First-principles data

Pd2CuAg (R-3m), (10-14) surface, sites: 1 / RPA, on RPBE's structures (remark: relaxed again to a volume 8% larger than its try's) / adsorption energy ΔE_ads of O at the random-phase approximation (RPA) level 1.13 eV
(1 0 0)-oriented Bi₄Rh₄Sb₃Sn surface (P1, #1), sites: 1 / RPA, on RPBE's structures / adsorption energy ΔE_ads of O at the random-phase approximation (RPA) level 0.85 eV / E_ads^RPA(OH) 0.08 eV / RPA adsorption energy of O relative to that of OH 0.77 eV
(1 0 1̄)-oriented As₂Nb₅Se₂ surface (C2/m, #12), sites: 1 / RPA, on RPBE's structures / adsorption energy ΔE_ads of O at the random-phase approximation (RPA) level -0.73 eV
(1 0 0)-oriented RhTe surface (P2₁/c, #14), sites: 1 / RPA, on RPBE's structures / adsorption energy ΔE_ads of O at the random-phase approximation (RPA) level 2.01 eV / E_ads^RPA(OH) 0.66 eV / RPA adsorption energy of O relative to that of OH 1.35 eV
Pt4Ag4Ga (C2/m), (001) surface, sites: 1 / RPA, on RPBE's structures (remark: relaxed again to a volume 8% larger than its try's) / adsorption energy ΔE_ads of O at the random-phase approximation (RPA) level 1.43 eV / E_ads^RPA(OH) 0.42 eV / RPA adsorption energy of O relative to that of OH 1.01 eV
(0001)-oriented AgCuPt₂ surface (R3̄m, #166), sites: 1 / RPA, on RPBE's structures / adsorption energy ΔE_ads of O at the random-phase approximation (RPA) level 1.39 eV / E_ads^RPA(OH) 0.81 eV / RPA adsorption energy of O relative to that of OH 0.58 eV
(1 1 0)-oriented CsCl-type InRh surface, sites: 1 / RPA, on RPBE's structures / adsorption energy ΔE_ads of O at the random-phase approximation (RPA) level 0.97 eV / E_ads^RPA(OH) 0.06 eV / RPA adsorption energy of O relative to that of OH 0.91 eV